We ran rev-vdW-DF2 on CH₃C(O)CC(CH₃)O(ads) → CH₃C(O)CC(CH₂)O(ads) + H(ads) on the Mo(110) surface (remark: not checked against measurements) and found that its ΔrE for separately adsorbed species is -0.19 eV.
We ran optB88-vdW//rev-vdW-DF2 on CCHCCHC* dissociation into CCHC* and CHC* on O-precovered Ru(0001) (9.8 O/nm²) (slab area 1.02 × 10⁻¹⁴ cm² per cell) (remark: not checked against measurements; the layer rearranges into a higher form than its reference, and a lower one may exist) and found that its ΔrE for separately adsorbed species is 0.67 eV.